wurtzite AlN
functional: DFT-PBE
hole mass (harmonic mean over directions): 0.651 m_e

Hf3Si3N8 (P-6)
functional: GLLB-SC
hole mass (harmonic mean over directions): 4.120 m_e

LiAgS (P4/nmm)
functional: PBE+SOC
remark: doubtful
hole mass (harmonic mean over directions): 0.956 m_e

HfSi5N8 (Pm)
functional: DFT (LDA)
hole mass (harmonic mean over directions): 1.225 m_e

Li2SrNb2O7 (I4/mmm), -1% biaxial strain in the (001) plane
functional: DFT-PBE
hole mass (harmonic mean over directions): 1.758 m_e
energy relative to the unstrained cell: 2.407 meV/atom
mean in-plane stress, positive in tension: -3.218 GPa

Sr2HfSnO6 (Fm-3m), on the lattice of Sr2HfGeO6
functional: DFT-r2SCAN
remark: doubtful
hole mass (harmonic mean over directions): 1.138 m_e

Li4TiCO6 (C2)
functional: MS2
hole mass (harmonic mean over directions): 1.984 m_e

beta-Cu2HgI4 (I-42m), +2.4% uniaxial strain along [110], other dimensions held
functional: DFT-PBE
hole mass (harmonic mean over directions): 0.475 m_e
energy relative to the unstrained cell: 1.818 meV/atom
uniaxial stress, positive in tension: 0.741 GPa

Re2O4Cl5 (P1), biaxially strained by +1.5% in the (001) plane, cell otherwise fixed
functional: DFT-PBEsol
remark: doubtful
hole mass (harmonic mean over directions): 5.855 m_e

Al3B5N8 (Cm), +2% [100] uniaxial strain
functional: DFT-PBEsol
remark: doubtful
hole mass (harmonic mean over directions): 0.763 m_e

TiSiO4 (C2), +2% biaxial strain in the (001) plane, other dimensions held
functional: MS2
remark: doubtful
hole mass (harmonic mean over directions): 1.788 m_e

HfTi3O8 (Immm), +1.2% biaxial strain in the (001) plane
functional: GFN1-xTB (tight binding)
hole mass (harmonic mean over directions): 0.810 m_e
energy relative to the unstrained cell: 3.134 meV/atom
mean in-plane stress, positive in tension: 4.194 GPa